Computed values

## polar dissociation of an isolated Se(OH)2 molecule to Se(OH)⁺ and OH⁻ by electron impact
ωB97M-V//ωB97X-D3(BJ) results
remark: not checked against measurements
thermochemical threshold energy at 0 K: 10.27 eV

## atomic N adsorbed on hydroxylated monoclinic HfO2(-111), with 2.3 terminal OH and 2.3 bridging OH per nm², coverage 0.76 per nm²
HSE06-D3//r²SCAN+rVV10 results
remark: not checked against measurements; a bond of the surface opens
adsorption energy (negative if bound): -1.72 eV
adsorption energy (against half a free N2 molecule): 3.19 eV

## an adlayer of atomic Ni on Si-terminated NiSi2(111), 1.15 nm² cell
rev-vdW-DF2 results
remark: lies above a mixture of thinner and denser layers in rev-vdW-DF2
work function (5.2 per nm²): 4.65 eV
mean Bader charge per adsorbate (5.2 per nm²): -0.41 e

## β-trisilicon tetranitride, N-site S (S_N), 3-fold Si-coordinated N site, mean distance 1.74 Å, total magnetic moment 1 μB for q = -2 and 0 μB for q = -3, metastable configuration for q = -2
DFT (r2SCAN) results
remark: it has rearranged away from the named sites; one charge is never the lowest (negative U)
mass-weighted displacement ΔQ between the charge states (-2/-3): 4.14 amu^½ Å
largest displacement of an atom between the charge states (-2/-3): 0.56 Å

## individual Ru atom on an uncovered RuAl(110) substrate, unreacted with the surface
DFT (PBEsol) results
remark: the same calculation in r2SCAN+rVV10 missed its lab check
binding energy against the free atom (positive if bound): 6.12 eV

## Rh (Fm-3m), Sn on Rh's site at the intrinsic stacking fault on (111)
PBEsol on r²SCAN geometries results
remark: not checked against measurements
segregation energy (on the site nearest the fault plane, negative if bound): -0.109 eV

## W(110) with adsorbed CH3CCH
optB88-vdW//rev-vdW-DF2 results
remark: the same calculation in rev-vdW-DF2 missed its lab check
adsorption energy (negative if bound): -4.23 eV
formation energy (against CH4(g) and H2(g)): 0.54 eV

## C49 titanium disilicide (Cmcm)
r²SCAN+SOC results
remark: not checked against measurements
ballistic conductance per area (across the (111) plane): 0.374 ×10¹⁵ S/m²
ballistic conductance per area (mean over all planes): 0.329 ×10¹⁵ S/m²